First-principles data

When NaCdClBr2 (#11) is calculated with DFT-r2SCAN, the conduction-band effective mass is 0.38 m_0.
We ran DFT-r2SCAN on LiAgCaPbBr6 (#146) and found that its conduction-band effective mass is 0.97 m_0.
When Sc2Ti4O11 (C2/m) is calculated with DFT-r2SCAN (remark: doubtful), the conduction-band effective mass is 2.10 m_0.
We ran DFT-PBEsol on Ba2SnF8 (#12) and found that its conduction-band effective mass is 0.79 m_0.
We ran DFT-r2SCAN on FrKTiCl6 (#216) (remark: doubtful) and found that its conduction-band effective mass is 2.90 m_0.
We ran DFT-r2SCAN on Cs2SrMg2S4 (#12) and found that its conduction-band effective mass is 0.32 m_0.
When Sr2CdO3 (#44) is calculated with OFR2, the conduction-band effective mass is 0.32 m_0.
We ran DFT-PBEsol on NaLi2YAs2 (#164) (remark: doubtful: the gap is so narrow that the bands may be inverted) and found that its conduction-band effective mass is 0.41 m_0.
When ZnSiO3 (R3c) is calculated with r2SCAN+D3(BJ)-ATM, the conduction-band effective mass is 0.35 m_0.
When CaMg2AsP (#164) (2/2 superlattice) is calculated with DFT-PBEsol, the conduction-band effective mass is 0.40 m_0.
We ran DFT-PBEsol on Sr2CaBN3 (#123) and found that its conduction-band effective mass is 0.29 m_0.
When In2P2S2Te3Se3 (#1) is calculated with SCAN+rVV10, the conduction-band effective mass is 0.65 m_0.
We ran DFT (LDA) on Ga2SeS4 (#12) and found that its conduction-band effective mass is 0.27 m_0.
When InGaAlN3 (Cm) is calculated with EV93, the conduction-band effective mass is 0.18 m_0.
When BeMn2O3 (#44) is calculated with DFT-r2SCAN (remark: not the ground state), the conduction-band effective mass is 0.27 m_0.
We ran DFT-PBEsol on Pb5HgSe3Te3 (#156) and found that its conduction-band effective mass is 0.16 m_0.
When Sc2GaAl3P6 (P31m) is calculated with DFT-HSE06 (remark: doubtful), the conduction-band effective mass is 1.82 m_0.
When CdZn3S2Se2 (#38) is calculated with DFT (LDA), the conduction-band effective mass is 0.11 m_0.
We ran DFT-HSE06 on LuGaO3 (#167) and found that its conduction-band effective mass is 0.37 m_0.
When MgBe5S2Te4 (#156) is calculated with DFT-r2SCAN, the conduction-band effective mass is 0.40 m_0.
We ran DFT-r2SCAN on KRb3I4Br2Cl2 (#1) and found that its conduction-band effective mass is 0.93 m_0.
When CuCNSe (#186) is calculated with DFT-r2SCAN (remark: doubtful), the conduction-band effective mass is 0.54 m_0.
We ran DFT-r2SCAN on Gd3CuO6 (#2) and found that its conduction-band effective mass is 1.99 m_0.
We ran r2SCAN+D3(BJ) on Na2AgAsS4 (#82) and found that its conduction-band effective mass is 1.07 m_0.
We ran DFT-r2SCAN on Cd3Zn2Se3STe (Cm) and found that its conduction-band effective mass is 0.11 m_0.
When gallium tantalate (GaTaO4) (#65) is calculated with AK13, the conduction-band effective mass is 0.74 m_0.
When YAgS2 (#10) is calculated with DFT (LDA), the conduction-band effective mass is 0.50 m_0.
When Ba3SnS4 (#25) is calculated with DFT-PBEsol, the conduction-band effective mass is 0.51 m_0.
When LaSc2In3Te6 (#8) is calculated with DFT-HSE06 (remark: doubtful), the conduction-band effective mass is 0.43 m_0.
We ran DFT-r2SCAN on ScIn3Se6 (#146) (remark: doubtful: two programs disagree under PBEsol) and found that its conduction-band effective mass is 0.11 m_0.
When Na2ScAsS4 (#10) is calculated with r2SCAN+D3(BJ)-ATM, the conduction-band effective mass is 0.31 m_0.
We ran SCAN+rVV10 on CdZnSi2P4 (#82) and found that its conduction-band effective mass is 0.42 m_0.